DFT results

When Re4USc [P63mc] is calculated with hybrid DFT (HSE06) (remark: doubtful: it includes the strain energy of another functional's geometry), the URe2–ScRe2 mixing energy (P63/mmc endmembers as reference) is -8.358 meV per atom.
When the (100) surface of KPdH [Cmcm] (5.4 Å film) is calculated with hybrid DFT (HSE06), the conduction band minimum below the vacuum level is 1.67 eV.